According to r²SCAN, the (0001) surface of Sc4Hg2C3 [P-3m1] has a surface energy per unit area of 0.46 J m-2.
According to r²SCAN, BaLaNd2Au3 [Cmcm] has a V/N of 31.8 Å^3/atom.
According to r²SCAN, NaMoO3F [P21/m] has an incompressibility of 51 GPa.
According to r²SCAN, Zr6O2N [P-31m] has a ρ of 6.87 g/cm^3, an energy relative to competing phases of 13 meV per atom, an E_coh of 6.73 eV atom⁻¹ and a DOS(E_F) of 0.57 per eV per atom.